Calculated properties

Ga2GeTe (space group I-42d) was studied in r2SCAN-L, where its mean atomic volume equals 26.7 A^3/atom. Within SevenNet-0 (machine-learned potential), TiCr2SiC4 (space group P3m1) (remark: doubtful: it relaxed to a cell whose proportions differ from the given one's by over 8%) is found to have a mean atomic volume of 10.8 A^3/atom. Within DFT (r2SCAN), Sc3AuIn2 (space group P4/mmm) is found to have a mean atomic volume of 21.5 A^3/atom. ordered Ba0.5Sr0.5Mg2 (space group Imm2) was studied in DFT (PBEsol), where its mean atomic volume equals 33.2 A^3/atom.